Computed values

When substitutional Na in Nb in No. 229 is calculated with r2SCAN meta-GGA, the net Bader charge of sodium is 0.69 e, the magnetic moment on the Na atom is 0 μB, the defect relaxation volume is 4.1 Å^3 and the minimum Na-Nb distance is 2.96 angstrom. We ran r2SCAN meta-GGA on an extra Na atom in amorphous Ti38B25N37 (relaxed from the largest voids, mean over sites) (remark: a learned potential made the glass) and found that its Bader charge of Na at the saddle point of the lowest-barrier hop is 0.81 e, its volume of the Bader basin of Na at the easiest hop's saddle is 7.0 Å^3, its μ(Na) at the saddle point, lowest-barrier hop is 0 μB and its shortest interatomic distance to Na at the saddle point of the minimum-barrier jump is 2.17 angstrom. We ran r2SCAN meta-GGA on amorphous Zr$_{41}$Si$_{11}$N$_{48}$ with one Zr atom replaced by Na (unweighted average over sites) (remark: a learned potential made the glass) and found that its Na Bader charge is 0.82 e, its Bader volume of Na is 7.7 Å^3, its magnetic moment on Na is 0 μB and its distance from Na to its nearest neighbor is 2.32 angstrom. We ran r2SCAN meta-GGA on a Na substitutional on Al in NbAl$_3$ in No. 139 (lowest-energy inequivalent site) and found that its net Bader charge of sodium is 0.70 e, its magnetic moment on the Na atom is 0 μB, its defect relaxation volume is 7.1 Å^3, its minimum Na-Nb distance is 2.81 angstrom and its minimum Na-Al distance is 2.88 angstrom. When Na on W's site in W2C in P-31m is calculated with r2SCAN meta-GGA, the net Bader charge of sodium is 0.77 e, the magnetic moment on the Na atom is 0 μB, the defect relaxation volume is 2.5 Å^3 and the minimum Na-C distance is 2.17 angstrom. We ran r2SCAN meta-GGA on Na on Cd's site next to a vacancy of Cd in zinc-blende CdTe in F-43m (charge -1, atom: Na with 6 Te at 3.08 to 3.84 Å and 2 Cd at 3.42 Å, part of the defect) and found that its Na Bader charge q (ground state) is 0.85 e. When Na migration by the vacancy mechanism in RuSi in Pm-3m (on Si's site, paired with a vacancy of Si) is calculated with r2SCAN meta-GGA, the net Bader charge of the Na atom in the transition state is 0.73 e, the Na magnetic moment at the saddle point is 0 μB, the relaxation volume ΔV$_{rel}$ at the transition state is 2.4 Å^3 and the d$_{min}$(Na-Ru) at the TS is 2.36 angstrom. When Na interstitial at the (111) intrinsic stacking fault in AlSb in No. 216 (q = +1) is calculated with r2SCAN (VASP), the sodium Bader net charge at the most energetically favourable site within the fault is 0.8 e, the closest sodium–aluminum contact at the energetically preferred site inside the fault is 2.946 angstrom, the net atomic charge of Na from Bader analysis, far from the fault is 0.8 e and the d$_{min}$(Na–Al) far from the fault is 2.833 angstrom.